DFT results

PtSnS [#31] / PBE / mass density 9.30 g/cm^3 / atomization energy per atom 4.47 eV atom⁻¹ / DOS at the Fermi level 0.02 per eV per atom [expt.: PtSnS (orthorhombic): density 10.06 g/cm³ (X-ray density)]
NaCdMoF6 [#150] / r2SCAN+U / mass density 4.45 g/cm^3 / ΔE vs. competing phases 8 meV/atom
Rb2Te2 [#10] / r2SCAN+rVV10 / mass density 4.57 g/cm^3 / ΔE vs. competing phases 12 meV/atom / atomization energy per atom 2.69 eV atom⁻¹
Lu2MgS4 [#227] / r2SCAN / mass density 5.09 g/cm^3 / ΔE vs. competing phases -13 meV/atom / atomization energy per atom 5.32 eV atom⁻¹
CsNbCl6 [F-43m] / r2SCAN / mass density 2.62 g/cm^3 / ΔE vs. competing phases 13 meV/atom / atomization energy per atom 3.64 eV atom⁻¹
CsAgCl2 [Amm2] / r2SCAN+rVV10 / mass density 4.50 g/cm^3 / atomization energy per atom 3.10 eV atom⁻¹
MnFeO3 [#148] / r2SCAN+U / mass density 5.15 g/cm^3 / ΔE vs. competing phases 52 meV/atom [expt.: MnFeO3 (bixbyite, Ia-3): density 4.945 g/cm³]
ScRhBi [#62] / r2SCAN / mass density 9.61 g/cm^3 / ΔE vs. competing phases 93 meV/atom / atomization energy per atom 4.56 eV atom⁻¹ / DOS at the Fermi level 0.44 per eV per atom
Zn2(BO3)Br [R-3c] / r2SCAN / mass density 3.38 g/cm^3 / ΔE vs. competing phases 23 meV/atom / atomization energy per atom 4.57 eV atom⁻¹
FeVO3 [R32] / r2SCAN+U / mass density 5.05 g/cm^3
Ni3Ti-type HfPd3 / r2SCAN / mass density 13.10 g/cm^3 / ΔE vs. competing phases -121 meV/atom / atomization energy per atom 5.55 eV atom⁻¹ / DOS at the Fermi level 0.15 per eV per atom
HfW3O8 [#156] / r2SCAN / mass density 10.29 g/cm^3 / ΔE vs. competing phases 30 meV/atom / atomization energy per atom 6.91 eV atom⁻¹